Computed values

compound	functional	remark	thermochemical threshold Eth(0 K) [eV]
the gas-phase dissociative electron attachment e⁻ + BHF2 → BF2 + H⁻	ωB97M-V//ωB97X-D3(BJ)	not checked against measurements	3.90